According to scalar-relativistic r²SCAN, a neutral Ni atom interacting with a second neutral Ni atom in vacuum (lowest electronic state found, spin-unrestricted) has a ⟨S²⟩ at 0.6 Å of 2.01, a ⟨S²⟩ at 0.7 Å of 2.01, a ⟨S²⟩ at 0.8 Å of 6.00, a ⟨S²⟩ at 0.9 Å of 6.01, a ⟨S²⟩ at 1 Å of 6.01 and a ⟨S²⟩ at 1.1 Å of 2.02.
According to scalar-relativistic r²SCAN, an isolated neutral Cd–Sb atom pair (lowest electronic state found, spin-unrestricted) has a ⟨S²⟩ at 2.4 Å of 0.76, a ⟨S²⟩ at 2.6 Å of 3.76 and a ⟨S²⟩ at 2.8 Å of 3.77.
According to scalar-relativistic r²SCAN, an isolated neutral Ar–V atom pair (lowest electronic state found, spin-unrestricted) has a ⟨S²⟩ at 0.2 Å of 0.78, a ⟨S²⟩ at 0.25 Å of 3.75, a ⟨S²⟩ at 0.3 Å of 0.78, a ⟨S²⟩ at 0.35 Å of 3.75, a ⟨S²⟩ at 0.4 Å of 3.75 and a ⟨S²⟩ at 0.45 Å of 0.75.
According to scalar-relativistic r²SCAN, an isolated pair of neutral Te and Cs atoms (lowest electronic state found, spin-unrestricted) has a ⟨S²⟩ at 0.8 Å of 8.75, a ⟨S²⟩ at 0.9 Å of 1.79, a ⟨S²⟩ at 1 Å of 0.75, a ⟨S²⟩ at 1.1 Å of 0.75, a ⟨S²⟩ at 1.2 Å of 0.75 and a ⟨S²⟩ at 1.3 Å of 0.75.